First-principles data

[WC] Mg₆SeSTe₄ (space group Cm) (remark: doubtful: it includes the strain energy of another functional's geometry): formation energy referenced to the Imm2 phases of Mg₃STe₂ and Mg₃SeTe₂ = 0.496 meV per atom